Simulation summary

compound, symmetry, case, theory, remark, result, lab value
In₅P₃As₂, #119, -, DFT-PBEsol, -, a-axis length 4.220 angstrom; cell parameter along the c axis 29.76 angstrom; density ρ 5.119 g cm⁻³; avg. NN distance rNN 2.571 angstrom; minimum distance between any two atoms 2.558 angstrom, -
Ga3AlO6, Cm, -, DFT-PBE, doubtful: it includes the strain energy of another functional's geometry, enthalpy of formation -2.22 eV/atom, -
CuPt-ordered Ga₂PAs, -, "neutral Ga-on-As antisite (Ga_As), 28-atom cell, chemical potentials of the pure elements", PBEsol+D3(BJ), -, E_form 2.23 eV, -
InI, -, "(001) film, about 12 Å thick, with K for the outermost In", HSEsol, -, CBM depth below vacuum 2.24 eV, -
RbSn2AsBr2, P-6m2, "Se substituting for Br, 1 in 8", MACE-MPA-0 (machine-learned potential), -, substitution energy E_sub 0.81 eV, -
TaNbN2, P-6, -, DFT-PBE, -, density ρ 10.90 g cm⁻³; avg. NN distance rNN 2.093 angstrom; a-axis length 5.229 angstrom; cell parameter along the c axis 5.828 angstrom; Nb–neighbour distance averaged over the 3 closest atoms 2.095 angstrom, -
Sr₂HfZrO₆, #12, -, MS2, doubtful: it includes the strain energy of another functional's geometry, enthalpy of formation -3.52 eV/atom, -
InGaO₃, #194, -, DFT-PBE, -, calculated energy gap 1.30 eV, "InGaO3 (β-Ga2O3 type, C2/m): band gap 3.3 eV (approximate)"
Ga₂Al₂N₃P, #156, -, MACE-MPA-0 (machine-learned potential), -, B0 134 GPa, -
Cd2SSe, R-3m, "neutral Cd interstitial, 28-atom cell, from the pure elements", MACE-MPA-0 (machine-learned potential), -, E_form 1.18 eV, -
In₆N₅P, #156, "In-site Sn (Sn_In) (site 1 of 6), Sn doping level: 16.7%", rSCAN, doubtful, "near-Fermi-level density of states (DOS, window half-width ≈ 0.4 eV) 0.177 states/eV per atom", -
Pb₂SSe, #166, "(112̄0) facet, 8.5 Å thick film", DFT-PBE, -, IP 4.59 eV, -
Sn₂Si₂GeC₃, #42, -, DFT-PBE, -, enthalpy of formation 0.49 eV/atom, -
Hf₃Ge₂, #127, -, PET-OMat-S (machine-learned potential), -, V/N 19.0 Å³/atom, -
TiAl₄, #71, "(001) facet, 14.0 Å thick film", WC, -, electron work function 4.62 eV, -
IrRhAs₂I₂, -, 2D form, DFT-PBEsol, -, "near-Fermi-level density of states (DOS, window half-width ≈ 0.4 eV) 0.575 states/eV per atom", -